First-principles data

At the DFT-HSE06 level, orthorhombic YFeO₃ (space group Pnma, orthorhombic) (geometry optimized at the r²SCAN+rVV10 level) (remark: on the structure from r²SCAN+rVV10, of the electrons alone, at long wavelengths) shows an index of refraction (n) of 2.23 and a refractive index anisotropy (Δn) of 0.0497. In the lab, it shows a size of the birefringence of 0.034 (single crystal, n_a - n_b, light along c, wavelengths 1100-1800 nm; later compensator data somewhat smaller, polarization rotation spectrum).
At the r2SCAN with independent particles and G0W0's gap, at 589 nm level, X2-Y₂SiO₅ (structure relaxed at the r²SCAN level) shows an index of refraction (n) of 1.75 and a refractive index anisotropy (Δn) of 0.0226. As measured, it has a refractive index of 1.8 (at 420 nm, at emission peak wavelength).
According to B3LYP, cristobalite-like BPO₄ has a cell parameter a of 4.442 Å and a cell length c of 6.687 Å. Experimentally, it has a = 4.342, c = 6.645 Å (tetragonal).
At the HSE06+D3 level, ScSI (space group Pmmn, orthorhombic) (remark: it relaxed far from the starting structure) shows a calculated direct band gap of 2.58 eV.
According to DFT-PBE, α-CaSiN₂ has a calculated direct band gap of 3.46 eV. As measured, it has an optical gap of 4.16 eV (orthorhombic, approximate value, diffuse reflection spectrum).
According to r2SCANh, Bi₃(TeO₆)(BO₃) (space group P6₃, hexagonal) has a ΔHf of -1.53 eV atom⁻¹.
According to DFT-HSE06, gamma-Ni₂SiO₄ has a calculated direct band gap of 4.98 eV.
At the G0W0 from r2SCAN level, lorándite TlAsS₂ (geometry optimized at the r²SCAN+rVV10 level) shows a calculated band gap of 2.51 eV. In experiments on TlAsS2 (P21/c), the band gap is 1.8 eV (lorandite).